First-principles data

When the reaction Ge2H6(g) → Ge2H5* + H* (dissociative adsorption) at the two atoms of one dimer (bare Si and bare Si) on clean silicon (001) surface with a 2×1 reconstruction (lateral cell area of 2.36 nm²) is calculated with transition-state theory on HSE06-D3(BJ)//r2SCAN+rVV10 (remark: r2SCAN+rVV10 missed its lab check on barriers), the log10(k/s⁻¹) from the adsorbed state at 1000 °C is 10.7.
We ran transition-state theory on RPBE//r2SCAN+rVV10 on the reaction O-Mo(NtBu)2(NMe2)* → O-Mo(NtBu)(NMe2)(NH)* + Me2C=CH2 (alkene elimination; following O-H* + Mo(NtBu)2(NMe2)2 → O-Mo(NtBu)2(NMe2)* + HNMe2; the grafted Mo is bonded to one O of the surface) on α-cristobalite SiO2(101) with 4.9 single silanols per nm² (1.63 nm² cell) (remark: not checked against measurements; a lower path may exist) and found that its base-10 logarithm of the rate constant (s⁻¹) at 100 °C, with an intermediate as the initial state is -17.0, its base-10 logarithm of the rate constant (s⁻¹) at 200 °C, with an intermediate as the initial state is -10.5, its base-10 logarithm of the rate constant (s⁻¹) at 300 °C, with an intermediate as the initial state is -6.3 and its base-10 logarithm of the rate constant (s⁻¹) at 400 °C, with an intermediate as the initial state is -3.2.
When the reaction CH3* + H* → CH4(g) (recombinative desorption) at two top atoms that surface each other across a trough (Ge-CH3 and Ge-H) on otherwise H-covered Si(110) (1.25 nm² cell) is calculated with transition-state theory on rev-vdW-DF2//r2SCAN+rVV10 (remark: r2SCAN+rVV10 missed its lab check on barriers; a state with two lone dangling bonds may have a lower, spin-polarized form), the log10 k_IS→TS (k in s⁻¹, IS = start of the path) at 400 °C is -2.6, the log10 k_IS→TS (k in s⁻¹, IS = start of the path) at 600 °C is 1.0, the log10 k_IS→TS (k in s⁻¹, IS = start of the path) at 800 °C is 3.3 and the log10 k_IS→TS (k in s⁻¹, IS = start of the path) at 1000 °C is 4.8.
We ran transition-state theory on r2SCAN+rVV10 on the reaction H* + H* → H2(g) (recombinative desorption) at two bonded surface atoms (Ga-H and N-H) on otherwise clean GaN(10-10) at ε_∥ = −3.0% (lateral cell area of 1.24 nm²) (remark: this method missed its lab check on barriers) and found that its log k (base 10, s⁻¹), 700 °C is 0.7, its log k (base 10, s⁻¹), 900 °C is 2.9 and its log k (base 10, s⁻¹), 1100 °C is 4.5.
We ran transition-state theory on rev-vdW-DF2//r2SCAN+rVV10 on the reaction H* + H* → H2(g) (recombinative desorption) at two bonded surface atoms (Ga-H and N-H) on otherwise clean GaN(10-10), with one In atom in the nearest like top site that isn't bonded to the site (lateral cell area of 1.32 nm²) (remark: r2SCAN+rVV10 missed its lab check on barriers) and found that its log k (base 10, s⁻¹), 700 °C is 1.7, its log k (base 10, s⁻¹), 900 °C is 3.7 and its log k (base 10, s⁻¹), 1100 °C is 5.2.
When the reaction H* + H* → H2(g) (recombinative desorption) at neighbouring atoms of two dimers in one row (Si-H and Si-H) on Si(001)-(2×1):H with one Sn atom at the nearest non-bonded equivalent top-layer site to the reaction site (lateral cell area of 2.36 nm²) is calculated with transition-state theory on rev-vdW-DF2//r2SCAN+rVV10 (remark: r2SCAN+rVV10 missed its lab check on barriers), the log k (base 10, s⁻¹), 400 °C is -1.1, the log k (base 10, s⁻¹), 600 °C is 2.4, the log k (base 10, s⁻¹), 800 °C is 4.6 and the log k (base 10, s⁻¹), 1000 °C is 6.1.
We ran transition-state theory on RPBE//r2SCAN+rVV10 on the etch step *W + *Br → WBr(g) (the W is an adatom, and takes Br from the terrace) on W(110) with 0.9 Br per nm² on its terrace (1.13 nm² cell) (remark: not checked against measurements; a higher saddle may lie on the way; the products lie above the transition state) and found that its base-10 logarithm of the rate constant over the barrier, in s⁻¹, at 25 °C is 6.2, its base-10 logarithm of the rate constant over the barrier, in s⁻¹, at 250 °C is 9.0 and its base-10 logarithm of the rate constant over the barrier, in s⁻¹, at 600 °C is 10.5.
When the ligand transfer F* + Ga(NMe2)3 → NMe2* + GaF(NMe2)2, which hands NMe2 to a top Hf atom (originally bonded to 5 F and 1 O) on F-covered amorphous HfO2 (6.7 F atoms/nm²) (A = 1.19 nm² per surface cell) is calculated with transition-state theory on rev-vdW-DF2//r2SCAN+rVV10 (remark: r2SCAN+rVV10 missed its lab check on barriers; a higher saddle may lie on the way; a lower path may exist; one patch of a glass that a learned potential made; the products lie above the transition state; the surface is metastable, as it has a lower form), the log10(k/s⁻¹) from the adsorbed state at 150 °C is -7.2, the log10(k/s⁻¹) from the adsorbed state at 250 °C is -3.3 and the log10(k/s⁻¹) from the adsorbed state at 350 °C is -0.6.
We ran transition-state theory on RPBE//r2SCAN+rVV10 on the etch step (*N)2(*NH)Si(NH2) + HF(g) + NH3(g) → (*N)(*NH)SiF(NH2) + *NH + NH3(g) (HF breaking the Si-N back bond (to *N), with NH3 as the proton's relay) on β-Si3N4(0001) surface with 6.0 NH2 and 6.0 NH groups per nm² (A = 1.50 nm² per surface cell) (remark: r2SCAN+rVV10 missed its lab check on barriers) and found that its log10(k/s⁻¹) from the adsorbed state at 25 °C is -22.8, its log10(k/s⁻¹) from the adsorbed state at 250 °C is -7.8 and its log10(k/s⁻¹) from the adsorbed state at 600 °C is 0.2.
When the reaction Ru(EtCp)2 → Ru(EtCp)* + EtCp* (dissociative adsorption) on Ru(0001) with a 0.25 ML p(2×2) O overlayer in hcp hollow sites (lateral cell area of 1.01 nm²) is calculated with transition-state theory on rev-vdW-DF2//r2SCAN+rVV10 (remark: r2SCAN+rVV10 missed its lab check on barriers), the log10(k/s⁻¹) from the adsorbed state at 100 °C is -1.0, the log10(k/s⁻¹) from the adsorbed state at 200 °C is 2.0, the log10(k/s⁻¹) from the adsorbed state at 300 °C is 3.9 and the log10(k/s⁻¹) from the adsorbed state at 400 °C is 5.2.
We ran transition-state theory on HSE06-D3(BJ)//r2SCAN+rVV10 on the reaction Ga(C2H5)3(g) + H* → Ga(C2H5)2* + C2H6(g) (exchange with a surface group; the molecule's C atom bonds to the surface group's H atom, and the rest of the molecule stays on the surface) at a surface P atom on H-covered InP(001)-2×2 (one H on each dimer, 1.39 nm² cell) (remark: not checked against measurements) and found that its log10(k/s⁻¹) from the adsorbed state at 400 °C is 5.9, its log10(k/s⁻¹) from the adsorbed state at 550 °C is 7.1 and its log10(k/s⁻¹) from the adsorbed state at 700 °C is 8.0.
When the reaction Ga (second layer) + Si (top layer) → Ga (top layer) + Si (second layer) (direct exchange between the top two layers; the two bonded atoms swap places directly, with no adatom or vacancy to help) on clean silicon (001) surface with a 2×1 reconstruction (lateral cell area of 2.36 nm²) is calculated with transition-state theory on HSE06-D3(BJ)//r2SCAN+rVV10 (remark: not checked against measurements; a bare dimer is flat rather than buckled in some state; its electronic state is in doubt), the log k (base 10, s⁻¹), 400 °C is 2.9, the log k (base 10, s⁻¹), 600 °C is 5.3, the log k (base 10, s⁻¹), 800 °C is 6.8 and the log k (base 10, s⁻¹), 1000 °C is 7.9.